Calculations on the gas-phase abstraction ReCl5 + SiH3 → ReCl4 + SiH3Cl with ωB97M-V//ωB97X-D3(BJ) (remark: this method missed its lab check on transition metals' reaction enthalpies; strong spin-orbit coupling is left out) yield a reaction enthalpy at 298 K of -213.2 kJ/mol, a Gibbs energy of reaction at 100 °C and 1 bar of -219.4 kJ/mol, a Gibbs energy of reaction at 200 °C and 1 bar of -220.3 kJ/mol, a Gibbs energy of reaction at 300 °C and 1 bar of -220.9 kJ/mol and a Gibbs energy of reaction at 400 °C and 1 bar of -221.3 kJ/mol.

Calculations on the gas-phase reaction Al(CH3)3 + Si(O)(OSiH3)3 → Al(CH2)(CH3)2 + Si(OH)(OSiH3)3 (second reactant: a molecular model of a non-bridging oxygen, which is an Si-O radical; surface modeled: silica) with PW6B95-D3(BJ)//ωB97X-D3(BJ) (remark: not checked against measurements; the pair has a much lower bound form, so the molecule may stay on the site instead) yield a reaction enthalpy at 298 K of -91.3 kJ/mol.